First-principles data

When the S_N-Ga_Al associate in wurtzite aluminum nitride (space group #186) (charge +1, atom: S with 3 Al at 2.20 to 2.26 Å and 1 Ga at 2.23 Å, part of the defect) is calculated with DFT (r2SCAN), the Bader charge of S (ground state) is -1.52 e.

When an S atom (in F4S, which has no bond to the surface; bonded to 4 F) of reacted SF6 (split into F4S (with no bond to the surface) and 2 × F (on Si)) on silicon (100) surface in the 2×1 reconstruction with one fluorine atom bonded to each dimer atom (areal coverage of 0.85 per square nanometer) is calculated with r2SCAN on r2SCAN+rVV10 geometries (remark: other products may be lower), the Bader charge of S (ground state) is 2.63 e.

When decohesion at a (111) layer of sulfur atoms substituting for iridium in iridium (Ir) (space group #225) (Γ_S = 3.91 nm⁻² (1 per 4 primitive 2D cells), cell charge q = 0, cut between atomic planes spaced by 2.22 Å, post-cleavage state with S on the geometry-optimized surface) is calculated with DFT (r2SCAN), the Bader charge of S is -0.28 e, the shortest S-Ir distance is 2.208 Å and the height of S above the outermost host atom is 1.16 Å.

When the V_S-Na_Zn associate in sphalerite (zinc sulphide) (charge +1, atom: S with 3 Zn at 2.28 to 2.30 Å and 1 Na at 2.63 Å, 2.6 Å from the defect) is calculated with DFT (r2SCAN), the Bader charge of S (ground state) is -1.01 e and the change in the Bader charge of S (from the perfect crystal) is -0.07 e.

When an extra S atom in amorphous Ta36Si14N50 (in one cell, at the highest saddle of the easiest endless path, with nearby atoms Si 2.03, Ta 2.34, Ta 2.61, Ta 2.63 Å away) is calculated with DFT (r2SCAN) (remark: a learned potential made the glass), the Bader charge of S is -1.44 e, the rough partial volume of S is 8.9 Å³ and the largest displacement of a host atom (one of Si) is 1.75 Å.

We ran DFT (r2SCAN) on Nb on W's site next to a vacancy of W in 2H-WS2 (space group P63/mmc) (2H polytype, at the measured lattice, charge -1) and found that its Bader charge of S (mean over 2 atoms 1.9 Å from the defect's centre) is -0.67 e, its Bader charge of W (one atom 2.7 Å from the defect's centre) is 1.43 e, its Bader charge of S (mean over 2 atoms 2.9 Å from the defect's centre, the lower in value of 2 sorts there) is -0.73 e, its Bader charge of S (mean over 2 atoms 2.9 Å from the defect's centre, the higher in value of 2 sorts there) is -0.61 e, its Bader charge of S (one atom 3.6 Å from the defect's centre) is -0.61 e and its Bader charge of S (mean over 2 atoms 3.7 Å from the defect's centre, the lower in value of 2 sorts there) is -0.73 e.

When the H_i-Ta_Mo associate in 2H-molybdenum disulphide (space group #194) (2H polytype, experimental lattice constants, charge state 0) is calculated with DFT (r2SCAN), the Bader charge of S (mean over 4 atoms 2.3 Å from the defect's centre) is -0.68 e, the Bader charge of Mo (mean over 2 atoms 2.4 Å from the defect's centre) is 1.31 e, the Bader charge of S (mean over 2 atoms 3.2 Å from the defect's centre, the lower in value of 2 sorts there) is -0.71 e, the Bader charge of S (mean over 2 atoms 3.2 Å from the defect's centre, the higher in value of 2 sorts there) is -0.59 e, the Bader charge of Mo (mean over 2 atoms 3.3 Å from the defect's centre) is 1.23 e and the Bader charge of Mo (mean over 2 atoms 4.0 Å from the defect's centre) is 1.22 e.

We ran DFT (r2SCAN) on the Ta_Hf-S_O associate in monoclinic hafnia (space group #14) (charge +1, on the O site with 3 Hf at 2.04 to 2.14 Å, atom: S with 1 Ta at 2.32 Å, 4 Hf at 2.40 to 3.21 Å and 8 O at 2.64 to 2.99 Å, part of the defect) and found that its Bader charge of S (ground state) is -1.03 e.